Calculated properties

Ru₂YSi₂ (I4/mmm), La substituting for Y (La_Y), 1 in 5 by r2SCAN meta-GGA → ΔE_sub 0.27 eV
GaRbF₄ (I4̄m2), (100) slab, 14.8 Å film by DFT-LDA → surface energy per unit area 0.08 J/m2
ordered YCI₀.₇₅Br₀.₂₅, atomically thin sheet by revPBE (remark: doubtful) → density of states within about 0.4 eV of the Fermi energy 0.239 states/eV per atom
ordered GaTe₀.₅Se₀.₅, atomically thin sheet by HSE06+D3(BJ) → electron affinity 3.57 eV